We ran PBEsol+DMFT on CrNi7 in #225 and found that its largest lasting moment of a d shell in the paramagnet is 2.850 μB and its largest instantaneous moment of a d shell is 3.298 μB. We ran PBEsol+DMFT on FeSi-type CrSi and found that its largest lasting moment of a d shell in the paramagnet is 0.592 μB, its largest instantaneous moment of a d shell is 2.021 μB and its mass enhancement of the quasiparticles is 1.585. We ran PBEsol+DMFT on FeS in #194 and found that its largest lasting moment of a d shell in the paramagnet is 0.671 μB, its largest instantaneous moment of a d shell is 1.818 μB and its mass enhancement of the quasiparticles is 1.804. We ran PBEsol+DMFT on AsNi2GaO6 in #146 (lattice fixed to that of SbNi2GaO6) and found that its largest lasting moment of a d shell in the paramagnet is 1.889 μB and its largest instantaneous moment of a d shell is 1.921 μB. We ran PBEsol+DMFT on tetragonal Sr3Ru2O7 (biaxial ε∥ = -1%, (110) plane) and found that its largest lasting moment of a d shell in the paramagnet is 1.194 μB, its largest instantaneous moment of a d shell is 1.831 μB and its mass enhancement of the quasiparticles is 2.618. We ran PBEsol+DMFT on Mo4Au3O12 in Im-3 and found that its largest lasting moment of a d shell in the paramagnet is 0.156 μB, its largest instantaneous moment of a d shell is 1.648 μB and its mass enhancement of the quasiparticles is 1.180. We ran PBEsol+DMFT on MnZn12 in #204 and found that its largest lasting moment of a d shell in the paramagnet is 2.515 μB and its largest instantaneous moment of a d shell is 2.903 μB. We ran PBEsol+DMFT on HfFeIr2 in #123 and found that its largest lasting moment of a d shell in the paramagnet is 1.730 μB, its largest instantaneous moment of a d shell is 2.299 μB and its mass enhancement of the quasiparticles is 2.926.